First-principles data

## IrGe4 (space group P3121), Y substituting for Ir, 1 in 6
r2SCAN meta-GGA results
ΔE_sub: 1.77 eV